hybrid DFT (HSE06) predicts that rhombohedral Al2CCr5N2 (R-3m) (no spin) has a density of states within about 0.4 eV of the Fermi energy of 0.656 states/eV per atom. DFT-PBEsol gives tetragonal Mg4P2PbSb2 (P4/mmm) (on the lattice of Mg4PbP2As2) (remark: doubtful: the average over energy may be far from the value at the Fermi level itself, and can even change the other way) a density of states within about 0.2 eV of the Fermi energy of 0.537 states/eV per atom.